First-principles data

orthorhombic NiLaSi2 (Cmmm, #65) / r2SCAN meta-GGA / absorption cross section per particle volume (C_abs/V) for a small sphere immersed in water, 400 to 700 nm: 17 μm²/μm³ / absorption cross section per particle volume (C_abs/V) for a small sphere immersed in water, 700 to 1350 nm: 5.3 μm²/μm³
orthorhombic Cu5LaP3 (Cmcm, #63) / r2SCAN meta-GGA / absorption cross section per particle volume (C_abs/V) for a small sphere immersed in water, 400 to 700 nm: 12 μm²/μm³ / absorption cross section per particle volume (C_abs/V) for a small sphere immersed in water, 700 to 1350 nm: 5.0 μm²/μm³
Ba2SrSi6 (P6/mmm) / r2SCAN meta-GGA / absorption cross section per particle volume (C_abs/V) for a small sphere immersed in water, 400 to 700 nm: 23 μm²/μm³ / absorption cross section per particle volume (C_abs/V) for a small sphere immersed in water, 700 to 1350 nm: 7.3 μm²/μm³
monoclinic AlZn5Au4 (C2/m, #12) / r2SCAN meta-GGA / absorption cross section per particle volume (C_abs/V) for a small sphere immersed in water, 400 to 700 nm: 11 μm²/μm³ / absorption cross section per particle volume (C_abs/V) for a small sphere immersed in water, 700 to 1350 nm: 2.0 μm²/μm³
monoclinic Ge2AsTe4 (C2/m, #12) / r²SCAN+rVV10 / absorption cross section per particle volume (C_abs/V) for a small sphere immersed in water, 400 to 700 nm: 11 μm²/μm³ / absorption cross section per particle volume (C_abs/V) for a small sphere immersed in water, 700 to 1350 nm: 3.1 μm²/μm³
orthorhombic AgYO (Cmce, #64) / r2SCAN meta-GGA / absorption cross section per particle volume (C_abs/V) for a small sphere immersed in water, 400 to 700 nm: 42 μm²/μm³ / absorption cross section per particle volume (C_abs/V) for a small sphere immersed in water, 700 to 1350 nm: 7.6 μm²/μm³
hexagonal Ga3Rh2Sc3Ge (P-62m, #189) / r2SCAN meta-GGA / absorption cross section per particle volume (C_abs/V) for a small sphere immersed in water, 400 to 700 nm: 13 μm²/μm³ / absorption cross section per particle volume (C_abs/V) for a small sphere immersed in water, 700 to 1350 nm: 4.4 μm²/μm³
tetragonal MnScSi (P4/nmm, #129) / r2SCAN meta-GGA / absorption cross section per particle volume (C_abs/V) for a small sphere immersed in water, 400 to 700 nm: 16 μm²/μm³ / absorption cross section per particle volume (C_abs/V) for a small sphere immersed in water, 700 to 1350 nm: 4.9 μm²/μm³
tetragonal Al4Ga3PdLa2 (P-4m2, #115) / r2SCAN meta-GGA / absorption cross section per particle volume (C_abs/V) for a small sphere immersed in water, 400 to 700 nm: 13 μm²/μm³ / absorption cross section per particle volume (C_abs/V) for a small sphere immersed in water, 700 to 1350 nm: 3.8 μm²/μm³
tetragonal AlCr4Si (P4/mmm, #123) / r2SCAN meta-GGA / absorption cross section per particle volume (C_abs/V) for a small sphere immersed in water, 400 to 700 nm: 8.3 μm²/μm³ / absorption cross section per particle volume (C_abs/V) for a small sphere immersed in water, 700 to 1350 nm: 3.4 μm²/μm³
tetragonal Ga4YCa3 (P4/mmm, #123) / r2SCAN meta-GGA / absorption cross section per particle volume (C_abs/V) for a small sphere immersed in water, 400 to 700 nm: 18 μm²/μm³ / absorption cross section per particle volume (C_abs/V) for a small sphere immersed in water, 700 to 1350 nm: 6.6 μm²/μm³
monoclinic Ru2Ca2B2C (C2/m, #12) / r2SCAN meta-GGA / absorption cross section per particle volume (C_abs/V) for a small sphere immersed in water, 400 to 700 nm: 13 μm²/μm³ / absorption cross section per particle volume (C_abs/V) for a small sphere immersed in water, 700 to 1350 nm: 7.0 μm²/μm³
rhombohedral Ta3Ti3Sb2 (R32, #155) / r2SCAN meta-GGA / absorption cross section per particle volume (C_abs/V) for a small sphere immersed in water, 400 to 700 nm: 13 μm²/μm³ / absorption cross section per particle volume (C_abs/V) for a small sphere immersed in water, 700 to 1350 nm: 4.8 μm²/μm³
CsCd4Sb3 (P4/mmm) / r²SCAN+rVV10 / absorption cross section per particle volume (C_abs/V) for a small sphere immersed in water, 400 to 700 nm: 8.2 μm²/μm³ / absorption cross section per particle volume (C_abs/V) for a small sphere immersed in water, 700 to 1350 nm: 0.84 μm²/μm³
monoclinic Au3AgY (P2_1/m, #11) / r2SCAN meta-GGA / absorption cross section per particle volume (C_abs/V) for a small sphere immersed in water, 400 to 700 nm: 24 μm²/μm³ / absorption cross section per particle volume (C_abs/V) for a small sphere immersed in water, 700 to 1350 nm: 4.8 μm²/μm³
hexagonal GaCoTa (P-6m2, #187) / r2SCAN meta-GGA / absorption cross section per particle volume (C_abs/V) for a small sphere immersed in water, 400 to 700 nm: 10 μm²/μm³ / absorption cross section per particle volume (C_abs/V) for a small sphere immersed in water, 700 to 1350 nm: 4.7 μm²/μm³
rhombohedral SrScB2O6 (R-3, #148) / r2SCAN meta-GGA / absorption cross section per particle volume (C_abs/V) for a small sphere immersed in water, 400 to 700 nm: 3.0 μm²/μm³ / absorption cross section per particle volume (C_abs/V) for a small sphere immersed in water, 700 to 1350 nm: 11 μm²/μm³
orthorhombic Cd3TlO4 (Pmn2_1, #31) / r2SCAN meta-GGA / absorption cross section per particle volume (C_abs/V) for a small sphere immersed in water, 400 to 700 nm: 9.9 μm²/μm³ / absorption cross section per particle volume (C_abs/V) for a small sphere immersed in water, 700 to 1350 nm: 10 μm²/μm³
tetragonal GaZnRh2 (P4/mmm, #123) / r2SCAN meta-GGA / absorption cross section per particle volume (C_abs/V) for a small sphere immersed in water, 400 to 700 nm: 17 μm²/μm³ / absorption cross section per particle volume (C_abs/V) for a small sphere immersed in water, 700 to 1350 nm: 7.9 μm²/μm³
rhombohedral Ni7Y3B2 (R-3m, #166) / r2SCAN meta-GGA / absorption cross section per particle volume (C_abs/V) for a small sphere immersed in water, 400 to 700 nm: 16 μm²/μm³ / absorption cross section per particle volume (C_abs/V) for a small sphere immersed in water, 700 to 1350 nm: 5.0 μm²/μm³
monoclinic AuCa3Ge3 (C2/m, #12) / r2SCAN meta-GGA / absorption cross section per particle volume (C_abs/V) for a small sphere immersed in water, 400 to 700 nm: 11 μm²/μm³ / absorption cross section per particle volume (C_abs/V) for a small sphere immersed in water, 700 to 1350 nm: 6.4 μm²/μm³
NiAs-type titanium arsenide / r2SCAN meta-GGA / absorption cross section per particle volume (C_abs/V) for a small sphere immersed in water, 400 to 700 nm: 14 μm²/μm³ / absorption cross section per particle volume (C_abs/V) for a small sphere immersed in water, 700 to 1350 nm: 6.7 μm²/μm³
orthorhombic Pt2RhY3 (Cmmm, #65) / r2SCAN meta-GGA / absorption cross section per particle volume (C_abs/V) for a small sphere immersed in water, 400 to 700 nm: 28 μm²/μm³ / absorption cross section per particle volume (C_abs/V) for a small sphere immersed in water, 700 to 1350 nm: 7.0 μm²/μm³
cubic AlPd12Y4 (Im-3m, #229) / r2SCAN meta-GGA / absorption cross section per particle volume (C_abs/V) for a small sphere immersed in water, 400 to 700 nm: 13 μm²/μm³ / absorption cross section per particle volume (C_abs/V) for a small sphere immersed in water, 700 to 1350 nm: 3.4 μm²/μm³
C1b RhMnSb / r2SCAN meta-GGA / absorption cross section per particle volume (C_abs/V) for a small sphere immersed in water, 400 to 700 nm: 15 μm²/μm³ / absorption cross section per particle volume (C_abs/V) for a small sphere immersed in water, 700 to 1350 nm: 13 μm²/μm³
tetragonal Ga4ZnNi (I4/mcm, #140) / r2SCAN meta-GGA / absorption cross section per particle volume (C_abs/V) for a small sphere immersed in water, 400 to 700 nm: 8.3 μm²/μm³ / absorption cross section per particle volume (C_abs/V) for a small sphere immersed in water, 700 to 1350 nm: 3.5 μm²/μm³
CuAgGa (C2/m) / r2SCAN meta-GGA / absorption cross section per particle volume (C_abs/V) for a small sphere immersed in water, 400 to 700 nm: 17 μm²/μm³ / absorption cross section per particle volume (C_abs/V) for a small sphere immersed in water, 700 to 1350 nm: 3.0 μm²/μm³
tetragonal AuSi2As4 (I-42m, #121) / r2SCAN meta-GGA / absorption cross section per particle volume (C_abs/V) for a small sphere immersed in water, 400 to 700 nm: 12 μm²/μm³ / absorption cross section per particle volume (C_abs/V) for a small sphere immersed in water, 700 to 1350 nm: 5.9 μm²/μm³
tetragonal Ag3NiSc4 (P4/mmm, #123) / r2SCAN meta-GGA / absorption cross section per particle volume (C_abs/V) for a small sphere immersed in water, 400 to 700 nm: 25 μm²/μm³ / absorption cross section per particle volume (C_abs/V) for a small sphere immersed in water, 700 to 1350 nm: 10 μm²/μm³
hexagonal InPtMg (P-62m, #189) / r2SCAN meta-GGA / absorption cross section per particle volume (C_abs/V) for a small sphere immersed in water, 400 to 700 nm: 24 μm²/μm³ / absorption cross section per particle volume (C_abs/V) for a small sphere immersed in water, 700 to 1350 nm: 3.1 μm²/μm³
monoclinic Ga3CuZr2 (Cm, #8) / r2SCAN meta-GGA / absorption cross section per particle volume (C_abs/V) for a small sphere immersed in water, 400 to 700 nm: 12 μm²/μm³ / absorption cross section per particle volume (C_abs/V) for a small sphere immersed in water, 700 to 1350 nm: 5.4 μm²/μm³
cubic Pt4YCa (F-43m, #216) / r2SCAN meta-GGA / absorption cross section per particle volume (C_abs/V) for a small sphere immersed in water, 400 to 700 nm: 14 μm²/μm³ / absorption cross section per particle volume (C_abs/V) for a small sphere immersed in water, 700 to 1350 nm: 5.8 μm²/μm³